{"compound": "tetragonal SrAg6Si2", "space_group": "P4/mmm", "system": "with the lattice vectors of CaAg6Si2", "method": "DFT-PBEsol", "bulk modulus B [GPa]": 110}
{"compound": "TiSn3S7Se", "space_group": "R3m", "system": "+2% uniaxial strain along [0001], other dimensions held", "method": "DFT-PBEsol", "electron band mass [m0]": 0.63}